* ZnSiN2 in P3m1, -2% biaxial strain in the (0001) plane: PET-OMat-S (machine-learned potential) strain energy 10.20 meV per atom, average of the two in-plane principal stresses (tension taken as positive) -7.826 GPa
* cubic GaSb, under biaxial strain of -3.6% in the (001) plane: PET-MAD-S 1.6 (machine-learned potential) strain energy 19.19 meV per atom, average of the two in-plane principal stresses (tension taken as positive) -3.173 GPa
* tetragonal GaAl₂N₃ in I4/mmm, ε_[100] = +3%, uniaxial: PBEsol strain energy 10.70 meV per atom, uniaxial stress (+ tensile, − compressive) 13.03 GPa
* Janus SnSSe, (0001)-plane biaxial strain: +3%, cell clamped out of plane: LDA strain energy 19.07 meV per atom, average of the two in-plane principal stresses (tension taken as positive) 4.129 GPa
* trigonal SiC in P3m1, ε_[11̄00] = -1%, uniaxial: GFN1-xTB (tight binding) strain energy 1.212 meV per atom, uniaxial stress (+ tensile, − compressive) -3.369 GPa
* C in Fd-3m, -0.8% uniaxial strain along [001]: GFN1-xTB (tight binding) strain energy 1.080 meV per atom, uniaxial stress (+ tensile, − compressive) -7.760 GPa
* AgAlS2 in P3m1, +1.5% uniaxial strain along [0001], other dimensions held: r2SCAN strain energy 2.329 meV per atom, uniaxial stress (+ tensile, − compressive) 2.758 GPa
* gahnite (ZnAl₂O₄), ε_[001] = +2.4%, uniaxial: PBEsol+D3 strain energy 3.061 meV per atom, uniaxial stress (+ tensile, − compressive) 4.423 GPa
* layered α-LiAlO₂, ε_[0001] = -3%, uniaxial: rigid-ion Morse (force field) strain energy 5.796 meV per atom, uniaxial stress (+ tensile, − compressive) -7.836 GPa
* ZnTe in F-43m, +0.8% biaxial strain in the (001) plane: Stillinger-Weber (force field) strain energy 0.784 meV per atom, average of the two in-plane principal stresses (tension taken as positive) 0.557 GPa
* delta-AuSn in P6₃/mmc, under biaxial strain of +3% in the (112̄0) plane: PET-OMAD-S (machine-learned potential) strain energy 12.02 meV per atom, average of the two in-plane principal stresses (tension taken as positive) 2.720 GPa
* cubic Rb₂Se, under biaxial strain of +0.75% in the (001) plane: LDA strain energy 0.444 meV per atom, average of the two in-plane principal stresses (tension taken as positive) 0.236 GPa